First-principles data

With DFT-LDA, we obtain for tetragonal Nb₄Ru₅Al [P4/mmm, tetragonal] an electronic DOS in a window of about ±0.2 eV centered on the Fermi energy of 0.911 states/eV per atom.